An O atom (neighbours Zn at 1.93 Å (which has 4 O), Zn at 1.97 Å (4 O), Zn at 2.02 Å (4 O), Ga at 2.07 Å (5 O)) in amorphous GaZnO_x (Ga/Zn = 1/2) (sample 7, generated by quenching, no defect introduced, smeared by 1 eV, energy axis anchored to the peak position measured for ZnO) was studied in r²SCAN with a full core hole (remark: not checked against measurements; a learned potential made the glass), where its O K-edge absorption cross section at the 1st of 2 peaks equals 1.24 Mb and its absolute height of the 2nd of 2 peaks in the oxygen K-edge absorption spectrum equals 0.64 Mb.
An O atom (neighbours Ga at 1.90 Å (which has 5 O), In at 2.06 Å (5 O), In at 2.18 Å (6 O)) in amorphous InGaZnO4 with a low mass density of 5.53 g cm⁻³ (sample 6, generated by quenching, no defect introduced, smeared by 1 eV, energy axis anchored to the peak position measured for ZnO) was studied in LAK with a full core hole on r²SCAN geometries (remark: not checked against measurements; a learned potential made the glass), where its O K-edge absorption cross section at the 1st of 4 peaks equals 0.62 Mb, its absolute height of the 2nd of 4 peaks in the oxygen K-edge absorption spectrum equals 0.85 Mb, its O K-edge XANES peak cross-section (peak 3 of 4) equals 0.75 Mb and its O K-edge absorption cross section at the 4th of 4 peaks equals 0.38 Mb.
Within r²SCAN with half a core hole, an O atom (neighbours Zn at 1.88 Å (which has 3 O), Zn at 1.99 Å (4 O), Zn at 2.14 Å (4 O), In at 2.20 Å (6 O); 3.05 Å from the defect) at an O vacancy (charge +2; the missing O was bonded to 4 Zn; nearest metals Zn at 2.0 Å, Zn at 2.1 Å, Zn at 2.3 Å, Zn at 2.5 Å and Zn at 3.5 Å) in amorphous InZnO_x (In/Zn = 1/2) (1 eV broadening, energies calibrated against the measured ZnO peak) (remark: not checked against measurements; a learned potential made the glass; includes a lasting rearrangement of the glass) is found to have an O K-edge absorption cross section at the 1st of 3 peaks of 1.17 Mb, an absolute height of the 2nd of 3 peaks in the oxygen K-edge absorption spectrum of 0.95 Mb and an O K-edge XANES peak cross-section (peak 3 of 3) of 0.41 Mb.
An O atom (neighbours Zn at 1.92 Å (which has 3 O), Zn at 1.95 Å (4 O), Zn at 2.01 Å (4 O), Zn at 2.20 Å (4 O)) in amorphous GaZnO_x (Ga/Zn = 1/5) (sample 2, generated by quenching, no defect introduced, smeared by 1 eV, energy axis anchored to the peak position measured for ZnO) was studied in r²SCAN with half a core hole (remark: not checked against measurements; a learned potential made the glass), where its O K-edge absorption cross section at the 1st of 3 peaks equals 1.09 Mb, its absolute height of the 2nd of 3 peaks in the oxygen K-edge absorption spectrum equals 1.15 Mb and its O K-edge XANES peak cross-section (peak 3 of 3) equals 0.59 Mb.